First-principles data

Formula; Space group; expt.; Method; Formation energy [eV per atom]
Mg2Si5N8; Cc; -; HSE06 hybrid DFT; -1.17
WV2CrBi2O14; P-1; -; r²SCAN+rVV10; -2.05
InCoY2; P4/mmm; -; r2SCAN meta-GGA; -0.38
Hg8MoP15; Cm; -; r²SCAN+rVV10; 0.10
Li4NBr; P4/mmm; -; r2SCAN meta-GGA; -0.86
BaLaPd4GeSi3; P4/nmm; -; r2SCAN meta-GGA; -0.82
D024 TiPt3; P63/mmc; -; r2SCAN meta-GGA; -0.92
TiCoGa5; I4/mmm; -; r2SCAN meta-GGA; -0.30
Bi7Cu8P16TeSe48; C2; -; r²SCAN+D4; -0.19
ZnAl2O4 spinel; Fd-3m; formation enthalpy -2071 kJ/mol, or -3.0668 eV/atom (298 K); r2SCAN meta-GGA; -2.91
ZnThAsN; P6_3mc; -; r2SCAN meta-GGA; -1.30
Mg2LiRbI6; P-31m; -; r²SCAN+rVV10; -1.33